Computed values

TlCuHfS3 (Cmcm), Zr substituting for Hf, 1 in 6 / HSE06 hybrid DFT (remark: doubtful: it includes the strain energy of another functional's geometry) / substitution energy: -0.07 eV
Ca4N2ClI (R-3m) / PET-OMAD-S (machine-learned potential) (remark: without LO-TO splitting) / highest zone-center phonon frequency: 492 cm-1
Cs2Na4CuAgO4 (Cmmm) / MS1 / mean electron effective mass: 0.54 m_e
CuGeAsS (R3m), Si substituting for Ge, 1 in 13 / r²SCAN+SOC / density of states within about 0.4 eV of the Fermi level: 0.091 states/eV per atom